Simulation summary

formula; symmetry; method; remark; mean atomic volume [Å³ per atom]
SSe₂; C2; rVV10; doubtful: it relaxed to a cell whose proportions differ from the given one's by over 8%; 26
CuNaS; P6₃/mmc; HSE06; -; 18